Ni2LiB2 in I41/amd, #141 | r²SCAN | atomic volume: 9.4 Å³ per atom
Re3Li2CsO12 in R-3c, #167 | r²SCAN | atomic volume: 18.2 Å³ per atom